First-principles data

We ran rev-vdW-DF2 on BF* + * → B* + F* on Mo(110), with * a surface site (remark: not checked against measurements) and found that its reaction energy at infinite separation of the adsorbed species is 0.37 eV.
When the reaction Ru(tmm)(CO)3 → Ru(tmm)(CO)3* (between the inhibitors; Ru(tmm)(CO)3 = tricarbonyl(trimethylenemethane)ruthenium) at a full inhibitor layer of trimethylamine (bound by NMe3 → C3H8N* + ½ H2; 3.2 per nm²), less one molecule per cell, on clean Ru(0001) surface (1.57 nm² periodic slab model) is calculated with rev-vdW-DF2//r2SCAN+rVV10 (remark: not checked against measurements; other bonds change too), the reaction energy from the separated reactants to the adsorbed products is -2.81 eV.